First-principles data

crystal  system  theory  remark  avg. tail tilt vs. surface normal [degrees]
Si(111), with one OH on each top Si atom  ordered monolayer of the aminosilane C10H17NSi (O-H* + R-SiMe2(NMe2) → O-SiMe2R* + HNMe2, R = phenyl), 2.61 molecules per nm², 2 per cell  rev-vdW-DF2  this kind of calculation missed its lab check; such tilts were far too large  42
(111) face of bare gold  ordered monolayer of the carboxylic acid C13H10O2 (R-COOH → RCOO* + ½ H2, R = biphenyl-4-yl), 3.92 molecules per nm², 2 per cell  rev-vdW-DF2  this kind of calculation missed its lab check; such tilts were far too large; without the herringbone reconstruction  17